Simulation summary

## Cl2F4Sr3 (P4/nmm, no. 129)
r²SCAN+rVV10 results
net magnetic moment μ: 0.00 Bohr magnetons per atom

## BRe (P-6m2, no. 187)
r²SCAN results
net magnetic moment μ: 0.00 Bohr magnetons per atom

## Os3Ru (P-6m2, no. 187)
r²SCAN results
net magnetic moment μ: 0.00 Bohr magnetons per atom

## CN4Nb4 (I4/m, no. 87)
r²SCAN results
net magnetic moment μ: 0.00 Bohr magnetons per atom

## La3S4Se3Ta (P6_3, no. 173)
r²SCAN results
net magnetic moment μ: 0.00 Bohr magnetons per atom

## La7O48Sb9Ti8 (P3, no. 143)
HSE results
net magnetic moment μ: 0.00 Bohr magnetons per atom

## Ge2RuS14Sm6 (P2_1, no. 4)
r²SCAN results
remark: 4f moments left out
net magnetic moment μ: 0.00 Bohr magnetons per atom

## Pt3Hg2Bi2 (R-3m)
r²SCAN+rVV10 results
net magnetic moment μ: 0.00 Bohr magnetons per atom

## BiIn2O3F3 (P2/c)
r²SCAN results
net magnetic moment μ: 0.00 Bohr magnetons per atom

## yttrium tungstate (P2_13, no. 198)
r²SCAN results
net magnetic moment μ: 0.00 Bohr magnetons per atom

## HLa8Pd8Sn4 (Amm2, no. 38)
r²SCAN results
net magnetic moment μ: 0.00 Bohr magnetons per atom

## CsLi2Sb (P-3m1)
r²SCAN+rVV10 results
net magnetic moment μ: 0.00 Bohr magnetons per atom

## Co2Fe3 (R-3m, no. 166)
r²SCAN results
net magnetic moment μ: 2.43 Bohr magnetons per atom

## CsP4Pd2 (I4/mmm, no. 139)
r²SCAN results
net magnetic moment μ: 0.00 Bohr magnetons per atom

## C26Zr27 (Fm-3m, no. 225)
r²SCAN results
net magnetic moment μ: 0.00 Bohr magnetons per atom

## Hf2Zr5InC6Bi (P3m1)
r²SCAN results
net magnetic moment μ: 0.00 Bohr magnetons per atom